First-principles data

| Formula | Symmetry | Case | Theory | Mean isomer shift against Ir metal [mm/s] |
|---|---|---|---|---|
| Ti2NiIr2CuAl2 | P-4m2 | 193Ir Mössbauer spectrum | r²SCAN | 1.43 |
| Y6Ir5Zn | Immm | 193Ir Mössbauer spectrum | r²SCAN | 1.50 |
| Sr3IrO6 | R-3 | 193Ir Mössbauer spectrum | r²SCAN | 0.84 |
| CrIr3 | Pmmn | 193Ir Mössbauer spectrum | r²SCAN | 0.57 |
| InIrSe3 | C2 | 193Ir Mössbauer spectrum | r2SCAN+rVV10 | -0.91 |
| Ba2Rh2Ir3B4 | Fmmm | 193Ir Mössbauer spectrum | r²SCAN | 0.67 |
| Sr2Ir3AgSn4 | P-4m2 | 193Ir Mössbauer spectrum | r²SCAN | 0.11 |
| Nb3V5Ir4B8 | Pm | 193Ir Mössbauer spectrum | r²SCAN | 0.88 |
| Ti4CoIr3 | I4/mmm | 193Ir Mössbauer spectrum | r²SCAN | 1.80 |
| NbIrZn | P-62m | 193Ir Mössbauer spectrum | r²SCAN | 0.83 |
| Mn2RuIr9 | P4/mmm | 193Ir Mössbauer spectrum | r²SCAN | 0.43 |
| skutterudite Sn3Ir2Te3 | - | 193Ir Mössbauer spectrum | r2SCAN+rVV10 | -0.61 |